Calculated properties

formula & space group & case & method & work function [eV] \\
\hline
NbAl12 & Im-3 & (001) surface, 7.6 Å film & GGA-PBEsol & 4.2 \\
Ta2Mo & Fmmm & (001) surface, 13.6 Å film & SCAN & 4.7 \\